DFT results

Within r2SCAN, the neutral point defect Zn$_\text{N}$ (site 5 of 6) in Al$_6$ZnSiN$_8$ [#6] (32-atom cell, chemical potentials of the pure elements) (remark: doubtful: it includes the strain energy of another functional's geometry) is found to have a formation energy of 9.9 eV.
Cl substituting for O (next to 3 W) in WMoO4 [P-6m2] (25% Cl) was studied in LDA (remark: doubtful), where its net spin moment of the cell equals 0.063 μB and its largest spin moment on one atom equals 0.049 μB.
The neutral point defect Va$_\text{O}$ (site 2 of 2) in ordered MgSn$_{0.5}$Ge$_{0.5}$O$_3$ [#146] (40-atom cell, chemical potentials of the pure elements) was studied in MACE-MPA-0 (machine-learned potential), where its formation energy equals 4.9 eV.
ordered Sc$_{0.25}$Al$_{0.5}$In$_{0.25}$N [#47] was studied in LDA, where its volume equals 10 Å³ per atom.
Within HSE06@PBE, a two-dimensional crystal of Janus SnSSe [#156] (2L) (remark: doubtful) is found to have an ionization energy of 6.8 eV.
Within MS2, the (10-11) surface of LaCu2 [P6/mmm] (13.2 Å film) (remark: doubtful: it includes the strain energy of another functional's geometry) is found to have a surface energy of 1.1 J/m².
A two-dimensional crystal of CdCl$_2$ [#166] (3L) was studied in LDA, where its ionization energy equals 8.1 eV.
Within PBEsol, the (11-20) surface of Tl3AsSe3 [R3m] (14.7 Å film) is found to have an electron affinity of 3.8 eV.
Ni3Al4 [C2/m] was studied in MEAM (force field) (remark: doubtful: it relaxed to a cell whose proportions differ from the given one's by over 8%), where its volume equals 14 Å³ per atom.
Within PBE, the neutral point defect Va$_\text{Sb}$ (site 5 of 5) in AlSb [#1] (30-atom host supercell) is found to have a density of states within about 0.4 eV of the Fermi level of 0.418 states/eV per atom.
Within GLLB-SC, CuI [P3m1] is found to have an electron effective mass of 0.23 electron masses. Measurements on CuI (F-43m) find an electron mass of 0.3 m_e (from emission band temperature shift, exciton-electron collision emission).
Within PBEsol, a HfN(11-20) slab [#186] (thickness t = 3.5 Å) is found to have a mean distance to the nearest neighbour of 2.102 Å, a distance between the film's outermost nuclei of 1.001 Å and a shortest distance between two atoms of 2.102 Å.
A two-dimensional crystal of HfSeTe was studied in PBEsol, where its lattice constant a equals 3.791 Å and its height between the outermost atoms equals 3.342 Å.
The (100) surface of Pb4SnSe5 [I4/mmm] (4.4 Å film) was studied in r2SCAN, where its ionization energy equals 4.9 eV.
The point defect I$_\text{Se}$ (site 2 of 2) in ordered AlTe$_{0.25}$Se$_{0.5}$S$_{0.25}$ [#156] (1/8 substitution) was studied in MACE-MPA-0 (machine-learned potential) (remark: doubtful: it includes the strain energy of another functional's geometry), where its substitution energy equals 0.8 eV.
Within r2SCAN, Ga_Sn (site 1 of 2) in Sn2CdBeP4 [#82] (1 in 8) is found to have a substitution energy of -0.1 eV.